Within HSE06-D3(BJ)//r2SCAN+rVV10, the reaction Sn-O-H* + GaMe3 → Sn-O-GaMe2* + CH4 (next cycle's ligand exchange; following O-H* + SnCl4 → O-SnCl3* + HCl and then O-SnCl3* + H2O → O-SnCl2(OH)* + HCl and then O-SnCl2(OH)* + H2O → O-SnCl(OH)2* + HCl and then O-SnCl(OH)2* + H2O → O-Sn(OH)3* + HCl; the grafted Sn is bonded to one O and one OH of the surface) on OH-terminated α-cristobalite SiO2(101) with 4.9 OH nm⁻² as single silanols (1.63 nm² surface cell) (remark: the starting surface has a lower form) is found to have a calculated gap between the highest occupied and lowest unoccupied levels of the unreacted thin slab (surface states included) of 6.18 eV, a highest occupied level of the slab relative to the vacuum level before the reaction of -8.82 eV, a slab ε_LUMO referenced to the vacuum level (before reaction) of -2.64 eV, a calculated band gap E_g of the thin slab with surface states at the transition-state geometry of 4.80 eV, a calculated thin-slab band gap including surface states after the reaction and removal of any gaseous product of 4.54 eV and an E_HOMO − E_vac of the slab after the reaction step with any gaseous product removed of -7.08 eV.
Within HSE06-D3(BJ)//r2SCAN+rVV10, the etch step (*Si)2(*SiH)SiH + F2(g) → (*Si)2SiHF + *SiHF (F2 breaking the Si-Si dimer bond; doped with As; As in place of a subsurface Si, two bonds from the site) on Si(100)-2×1 with the dangling bond of every dimer atom saturated by one H (1.18 nm² supercell) (remark: a state is metallic, and so sensitive to the k-mesh; its electronic state is in doubt; its k-points omit Γ, so the gap may be too wide) is found to have a calculated gap between the highest occupied and lowest unoccupied levels of the thin slab before reaction, including surface states of 0.00 eV.